DFT results

zinc-blende InP (F-43m), Cd on In's site next to Cd on In's site, charge -1, spin 1/2, about C2v symmetry, nucleus: In with 4 P at 2.55 to 2.57 Å, 6.4 Å from the atom with the most spin, mean of 2 alike / HSE06 (remark: probably depends on the cell's size; rough, as it's sensitive to the k-mesh; the isotropic part lacks core polarization) / smallest-magnitude principal component of the indium-115 hyperfine interaction: -23.7 MHz / intermediate-magnitude principal value of the ¹¹⁵In hyperfine tensor: -42.0 MHz / largest-magnitude principal value of the ¹¹⁵In hyperfine tensor: -43.2 MHz